Task: estimate the HISS result for a substitutional tellurium impurity at the oxygen site (TeO) in monoclinic hafnium(IV) oxide (O site in a shell of 3 Hf, mean radius 2.08 Å, charge states +3 and +2 with net moments of 1 μB and 0 μB respectively, the +3 state being metastable) (remark: it has rearranged away from the named sites; one charge is never the lowest (negative U); the host also self-traps holes; such barriers missed their lab check, and real ones can be far lower).
Answer: classical capture barrier from the configuration-coordinate curves (hole capture at charge +2) 0.50 eV and Marcus capture barrier (hole capture at charge +2) 0.39 eV

Q: What does HISS give for Cr on Si's site in beta-Si3N4 [P63/m] (net spin 2 μB at charge 0 and 3 μB at charge -1) (remark: from an extrapolated curve; such barriers missed their lab check, and real ones can be far lower)?
A: The classical capture barrier from the configuration-coordinate curves (electron capture at charge 0) is 2.45 eV.

Q: What does r²SCAN give for Sc on Ga's site next to a vacancy of N in wurtzite GaN [P63mc] (net spin 0 μB at charge +3 and 1 μB at charge +2, in a metastable form at charge +3) (remark: the pair isn't bound at some charges; one charge would lose its carrier to a band; such barriers missed their lab check, and real ones can be far lower)?
A: The classical capture barrier from the configuration-coordinate curves (electron capture at charge +3) is 1.66 eV, the Marcus capture barrier (electron capture at charge +3) is 1.87 eV, the classical capture barrier from the configuration-coordinate curves (hole capture at charge +2) is 0.41 eV and the Marcus capture barrier (hole capture at charge +2) is 0.40 eV.

Q: What does r²SCAN give for a substitutional copper impurity at the gallium site (CuGa) in monoclinic gallium sesquioxide (Ga site with O coordination number 6 and average bond distance 2.00 Å, supercell moment 2 μB for charge 0, 1 μB for charge -1) (remark: the host also self-traps holes; from an extrapolated curve; such barriers missed their lab check, and real ones can be far lower)?
A: The classical capture barrier from the configuration-coordinate curves (hole capture at charge -1) is 0.34 eV.

Task: estimate the DD-r²SCAN result for germanium at an interstitial site (Ge_i) in diamond cubic elemental silicon [Fd-3m] (total magnetization (μB): 0 for q = +2, 1 for q = +1) (remark: one charge is never the lowest (negative U); such barriers missed their lab check, and real ones can be far lower).
Answer: classical capture barrier from the configuration-coordinate curves (hole capture at charge +1) 0.16 eV

Task: estimate the r²SCAN result for a substitutional mercury impurity at the silicon site (HgSi) in zincblende Si0.5Ge0.5 [F-43m] (ordered alloy, total magnetic moment 1 μB for q = -1 and 0 μB for q = -2) (remark: the carrier changes its orbital on the way; less sure for a partly filled level; a real capture probably passes through an excited state; such barriers missed their lab check, and real ones can be far lower).
Answer: classical capture barrier from the configuration-coordinate curves (electron capture at charge -1) 0.16 eV, Marcus capture barrier (electron capture at charge -1) 0.28 eV and Marcus capture barrier (hole capture at charge -2) 0.96 eV

Q: What does HSE06 give for a substitutional rhodium impurity at the zirconium site (RhZr) in monoclinic zirconium(IV) oxide (total magnetization (μB): 0 for q = -1, 1 for q = -2) (remark: one charge is never the lowest (negative U); the host also self-traps holes; such barriers missed their lab check, and real ones can be far lower)?
A: The classical capture barrier from the configuration-coordinate curves (hole capture at charge -2) is 1.78 eV and the Marcus capture barrier (hole capture at charge -2) is 1.44 eV.

Q: What does HSE06 give for an indium vacancy (VIn) in bixbyite diindium trioxide [Ia-3] (In site with O coordination number 6 and average bond distance 2.19 Å, supercell moment 3 μB for charge +2, 2 μB for charge +1) (remark: the same atoms are lower as another defect; the spin is unsure; the host also self-traps holes; such barriers missed their lab check, and real ones can be far lower)?
A: The classical capture barrier from the configuration-coordinate curves (hole capture at charge +1) is 0.04 eV and the Marcus capture barrier (hole capture at charge +1) is 0.04 eV.

Q: What does DD-r²SCAN give for the complex formed by an oxygen vacancy and gallium on the zinc site (VO–GaZn) in indium gallium zinc oxide (InGaZnO4) [P2/m] (ordered cations, at the O site with nearest neighbours 3 In + 1 Zn (d_avg = 2.12 Å), spin moment 0 μB in the +3 charge state and 1 μB in the +2 charge state) (remark: one charge is never the lowest (negative U); the pair isn't bound at some charges; such barriers missed their lab check, and real ones can be far lower)?
A: The classical capture barrier from the configuration-coordinate curves (hole capture at charge +2) is 0.98 eV.

Q: What does DD-r²SCAN give for a substitutional copper impurity at the silicon site (CuSi) in α-quartz silicon(IV) oxide (total magnetization (μB): 3 for q = 0, 2 for q = -1) (remark: the carrier changes its orbital on the way; a real capture probably passes through an excited state; from an extrapolated curve; such barriers missed their lab check, and real ones can be far lower)?
A: The classical capture barrier from the configuration-coordinate curves (hole capture at charge -1) is 1.01 eV.

Q: What does r²SCAN give for the complex formed by an arsenic vacancy and a substitutional silicon impurity at the gallium site (VAs–SiGa) in cubic gallium monoarsenide (total magnetization (μB): 0 for q = 0, 1 for q = -1) (remark: the same atoms are lower as another defect; one vibration describes it poorly; such barriers missed their lab check, and real ones can be far lower)?
A: The classical capture barrier from the configuration-coordinate curves (electron capture at charge 0) is 0.07 eV and the Marcus capture barrier (electron capture at charge 0) is 0.06 eV.

Task: estimate the DD-r²SCAN result for interstitial oxygen (O_i) in sapphire (aluminum(III) oxide) (total magnetization (μB): 1 for q = -1, 0 for q = -2) (remark: one charge is never the lowest (negative U); such barriers missed their lab check, and real ones can be far lower).
Answer: classical capture barrier from the configuration-coordinate curves (electron capture at charge -1) 0.48 eV, Marcus capture barrier (electron capture at charge -1) 0.37 eV and Marcus capture barrier (hole capture at charge -2) 0.23 eV